Calculated properties

Crystal  Symmetry  System  Method  Remark  Result
amorphous In-Zn-O with In:Zn = 1:3  -  Zn atom (bonded to 4 O at 1.93 to 1.98 Å), defect-free, melt-quenched sample 6  DFT (r2SCAN)  such values missed their lab check; a learned potential made the glass  quadrupole coupling C_Q of ⁶⁷Zn 15.2 MHz; field-gradient asymmetry η 0.75
AlH2(iPr-amd) adsorbed on Al-terminated NiAl(100)  -  iPr-amd: N,N'-diisopropylacetamidinate  rev-vdW-DF2  some starts fell apart, so it may be short-lived  zero-point energy change on adsorption -0.03 eV; work function change on adsorption (one adsorbate per 1.49 nm²) -0.59 eV; highest harmonic wavenumber of the adsorbate 3063 cm-1
amorphous In-Ga-O with In:Ga = 1:2  -  O atom (bonded to 1 In and 2 Ga; 3.99 Å from the defect) at interstitial H (charge -1; as a hydroxyl; nearest metals Ga at 2.4 Å, Ga at 2.6 Å, In at 2.7 Å, Ga at 2.9 Å and In at 2.9 Å)  DFT (r2SCAN)  such values missed their lab check; a learned potential made the glass; metals trap two of the electrons, and in HSE06 such forms are almost never as stable as charge +1; includes a lasting rearrangement of the glass  quadrupole coupling C_Q of ¹⁷O 6.08 MHz; field-gradient asymmetry η 0.45
the gas-phase ligand exchange Pt(CH3)3Cp + AlCl3 → Pt(CH3)3Cl + AlCpCl2  -  -  r²SCAN-D4//ωB97X-D3(BJ)  not checked against measurements  transition-state enthalpy at 298 K (relative to the separated reactants, singlet path, step 1 of 2) -25.1 kJ/mol
AlN  P63mc  Be on Al's site at the threading screw (c-type) dislocation, b = [0001], line direction [0001], lowest-energy core found, one defect every 10.0 Å along the line  DFT (r2SCAN)  -  distance from Be to its nearest atom (in the bulk, charge -1) 1.82 Å; Löwdin charge of Be (in the bulk, charge -1) 1.57 e
cubic GaP  -  point defect As_i  DFT (r2SCAN)  the guest may have taken a host atom's site  Bader charge of the As atom (defect charge 0) -0.74 e; Bader charge of the As atom (defect charge -1) -0.76 e
H interstitial near the Si2N2O–Si(001) interface  -  5.6 Å into the Si from interface 1, bonded to 2 Si at charge +1, bonded to 1 Si at charge -1  hybrid DFT (HSE06)  one site in one model; its depth differs with its charge  net spin moment (charge state -1) 0.00 μB; length of the H atom's shortest bond, to Si (charge state -1) 1.695 Å; intrinsic atomic orbital (IAO) charge of the H atom (charge state -1) -0.24 e
Cu  Fm-3m  ordered alloy with Ti on 1 of 16 Cu sites, Cu15Ti, neutral, Im-3m symmetry  DFT (r2SCAN)  -  mean lattice constant a (of the host's cell) 3.608 Å
C on O's site near the interface of amorphous Al2O3 on amorphous InGaZnO4  -  0.1 Å into the amorphous InGaZnO4 from interface 2  hybrid DFT (HSE06)  one site in one model; one charge is only metastable; the glass itself may hold the carrier; includes a wider rearrangement of the stack; an unsure charge correction; its depth differs with its charge; this method missed its lab check  transition level above valence band of amorphous InGaZnO4 (+6/+4) 2.69 eV; transition level above valence band of amorphous InGaZnO4 (+4/+3) 3.36 eV; transition level above valence band of amorphous InGaZnO4 (+4/0) 2.80 eV; transition level above valence band of amorphous InGaZnO4 (+3/+2) 2.63 eV; transition level above valence band of amorphous InGaZnO4 (+2/+1) 3.08 eV
tungsten (110) (clean starting surface, added oxygen coverage 10.6 nm⁻²)  -  recoil ejection of W from the surface, single MD trajectory, 17.97 eV outward normal recoil of W (10 W-W, 3 W-O surface bonds, depth 1.16 Å below the top atom), cell area 0.85 nm², 0 K  r²SCAN molecular dynamics  -  force pulling the W back (at 13.65 fs) 6.09 eV/Å; force pulling the W back (at 25.17 fs) 2.34 eV/Å; force pulling the W back (at 39.76 fs) 2.87 eV/Å; force pulling the W back (at 52.59 fs) 3.61 eV/Å; force pulling the W back (at 69.16 fs) 3.54 eV/Å; force pulling the W back (at 86.98 fs) 5.98 eV/Å
interstitial W in amorphous Si2N2O  -  net charge +2, Fermi energy at midgap, cell average over ground-state sites  HSE06 on r²SCAN geometries  not checked against measurements; a learned potential made the glass; the guest binds to a flaw of the glass in some cells  solution energy (against a free W atom) -2.76 eV
monoclinic ZrO2  -  point defect Tc_Zr, charge -3, spin 1, about C1 symmetry, nucleus: Tc with 4 O at 1.98 to 2.13 Å and 2 Zr at 2.71 to 2.75 Å, part of the defect and with the most spin  PBEsol on HSE06 geometries  not checked against measurements; this charge is never the stable one; the ground state is unsure  quadrupole coupling eQVzz/h of ⁹⁹Tc -23.8 MHz
CH3C(O)CHC(CH2)O on the mixed aluminum/ruthenium-terminated RuAl (110) surface  -  -  r²SCAN+rVV10//rev-vdW-DF2  the same calculation in rev-vdW-DF2 missed its lab check; the slab's lower magnetic state isn't used  formation energy (against CH4(g), H2O(g) and H2(g)) 4.33 eV
α-Al2O3  R-3c  point defect Be_Al, charge 0, spin 1/2, about C1 symmetry, nucleus: Be with 3 O at 1.59 to 1.61 Å, part of the defect, 2.74 Å from the atom with the most spin  hybrid DFT (HSE06)  -  principal ⁹Be hyperfine value (smallest in size) -0.52 MHz; principal ⁹Be hyperfine value (middle in size) 0.75 MHz; principal ⁹Be hyperfine value (largest in size) 0.83 MHz
PtAl2  Fm-3m  B trapped at a vacancy of Al, B coordinated by 3 Pt and 3 Al, vacancy formation energy included, B referenced to α-rhombohedral boron and removed Al to elemental Al  RPBE on rescaled r²SCAN geometries  not checked against measurements  solution energy (without zero-point energy) 2.64 eV
amorphous HfO2 with 6.7 F per nm²  -  surface Hf atom (bonded to 5 O and F, and to Cl of the adsorbate; 3.3 Å below the adsorbate-free surface's top heavy atom) beside intact adsorbed AlMe2Cl, coverage 0.84 per nm²  r²SCAN on r²SCAN+rVV10 geometries  one small patch, and a learned potential made the glass; the surface is metastable, as it has a lower form  Bader charge of Hf (ground state) 2.63 e; Bader charge of Hf (with the core hole, counting its charge) 2.75 e
wurtzite-structure GaN containing 25 at.% magnesium and 8.33 at.% tungsten relative to total cations  -  cell relaxed to zero stress, single Ga32Mg12W4N48 SQS, lowest-energy polarization inversion path found with no imposed uniformity, 48 f.u.  DFT (r2SCAN)  not checked against measurements  switching barrier 105.1 meV per formula unit
H-terminated Ge(100)-(2×1) with one H per dimer atom  -  reaction Ge-H* + GaMe3 → Ge-Me* + GaHMe2 (ligand's swap with surface hydrogen), surface cell area 1.28 nm²  HSE06-D3(BJ)//r²SCAN+rVV10  not checked against measurements  activation barrier (from the adsorbed state) 1.21 eV; transition-state energy (relative to the separated reactants) 0.57 eV; reverse barrier (from the adsorbed products) 1.18 eV; overall barrier (largest rise from any state to a later one, desorption included) 1.21 eV
reaction Ni(Cp)* → Ni(cyclo[CCHCHCHCH])* + H* on Si-terminated NiSi2(111) precovered with 15.6 Ni per nm²  -  1.15 nm² surface supercell  r²SCAN+rVV10//rev-vdW-DF2  the same calculation in rev-vdW-DF2 missed its lab check on clean surfaces' barriers; it binds differently on the clean surface  energy of the transition state less that on the clean surface, both relative to the gas -1.06 eV
bare Ir(111)  -  ordered monolayer of the carboxylic acid C7H6O2 (R-COOH → RCOO* + ½ H2, R = phenyl), 4.49 molecules per nm², 2 per cell  r²SCAN+rVV10 on rev-vdW-DF2 geometries  not checked against measurements; a thicker slab probably binds a little more strongly  reaction energy per molecule (from the uncoated surface and the gas, negative if favourable) -1.30 eV
SnSSe (Se-Sn-S from the top) on SnSe2 in the AbC AbC stacking  -  stacking listed bottom to top, anions in uppercase, layers strained to a common in-plane lattice constant  r²SCAN+rVV10  not checked against measurements  valence band maximum relative to the vacuum above (at 0.24 of the way from Γ to M) -6.024 eV; share of the valence band maximum on layer 1 from the bottom 100 %; share of the valence band maximum on layer 2 from the bottom 0.00 %; conduction band minimum relative to the vacuum above (at M) -5.143 eV; share of the conduction band minimum on layer 1 from the bottom 20 %; share of the conduction band minimum on layer 2 from the bottom 80 %
Zn on Hf's site near the interface of amorphous HfO2 on amorphous InGa3Zn2O8  -  0.1 Å into the amorphous InGa3Zn2O8 from interface 1, at a site bonded to 6 O, Fermi level at the VBM of amorphous InGa3Zn2O8, against hcp Zn and hcp Hf  hybrid DFT (HSE06)  one site in one model; includes a wider rearrangement of the stack; not converged with the cell's size; its depth differs with its charge; a hybrid's energy for a metal is a doubtful reference; not checked against measurements  formation energy (charge -2) 11.95 eV
4H-SiC  -  point defect Sc_C, 4H host, Sc at a hexagonal C site (off-site relaxed, interstitial + vacancy-like), charge +3, 2 unpaired electrons, without free-carrier scattering, 1e20 defects per cm³, averaged over all directions  HSE06 (partly with r²SCAN force constants) + T-matrix and Boltzmann transport  the same calculation in r2SCAN missed its lab check on dopants that give free carriers; leaves out scattering by the defect's spin or reorientation; from a small supercell, whose images affect the defect strongly  lattice thermal conductivity at 300 K (with only the defect's mass change) 297 W/(m K)
amorphous 3:1:1 indium-gallium-zinc oxide  -  Ga atom (neighbours O at 1.82, 1.82 and 1.91 Å; H at 1.56 Å; nearest metal In at 3.01 Å; 1.56 Å from the defect) at an O vacancy holding one H (charge +1; as H on metal; the missing O was bonded to 2 In, 1 Ga and 1 Zn; nearest metals Ga at 1.7 Å, In at 2.2 Å, In at 2.3 Å, Zn at 2.7 Å and Ga at 3.2 Å)  DFT (r2SCAN)  not checked against measurements; a learned potential made the glass; includes a lasting rearrangement of the glass; without the cell's charged background, about 0.2 eV higher per unit of positive charge; with the core hole its sign may differ  initial-state Ga 1s binding-energy shift (relative to its element's mean in the defect-free film) 0.41 eV; initial-state Ga 1s binding-energy shift (relative to the same atom without the defect) 0.23 eV